r²SCAN+U gives Y3Ni4Sn13 (Pm-3n) a bulk modulus of 81 GPa.
r²SCAN+U with 1 eV on Fe predicts that FeNd2NaO6 (P21/c) (element: O, u: Fe 1) has an O vacancy formation energy E_vac at the surface of 0.43 eV.
HSE06 predicts that Ti3AlRbO8 (Cm) has a calculated smallest direct band-gap energy E_g,dir of 4.28 eV.
r²SCAN predicts that the (100) surface of ZrCuSb (F-43m) has an E_surf of 0.44 J/m2.
r²SCAN gives TiDy10Si9O34(11-1) surface (Cm) (remark: may be polar) an E_surf of 1.51 J/m2.
r²SCAN+rVV10 gives Ga2CdSiAs4 (I-42m) a V/N of 23.1 A^3/atom.
RPA, on RPBE's structures predicts that the (111) surface of L12 LaPd3 (Pm-3m) (sites: 1) has an adsorption energy ΔE_ads of H at the random-phase approximation (RPA) level of -0.73 eV, an adsorption energy of CO in the random phase approximation of -1.12 eV and an E_ads(H) − E_ads(CO) (RPA) of 0.39 eV.
HSE06 predicts that Sn4HfMg3I18 (P3) has a formation energy from the elements of -0.84 eV per atom.